First-principles data

Zn4SeS3 (R3m) / r2SCAN / maximum directional lattice thermal conductivity at room temperature from the Boltzmann transport equation with r2SCAN 19.40 W/m-K
monoclinic GaZnAgPo3 (Cm) / r2SCAN+rVV10 / atomic volume 32.6 Å³ per atom